Simulation summary

crystal & system & method & remark & quadrupole interaction constant C_Q of the ⁷¹Ga nucleus [MHz] \\
\hline
amorphous gallium zinc oxide with an atomic Ga:Zn ratio of 5:1 & Ga atom (bonded to 4 O; 3.62 Å from the defect) at interstitial H (charge -1; as H on metal; nearest metals Ga at 1.6 Å, Ga at 1.6 Å, Ga at 2.9 Å, Ga at 3.0 Å and Ga at 3.3 Å) & LAK on r²SCAN geometries & such values missed their lab check; a learned potential made the glass; usually not the lowest form at this charge; the sign means little, as η is near 1 & -18.8 \\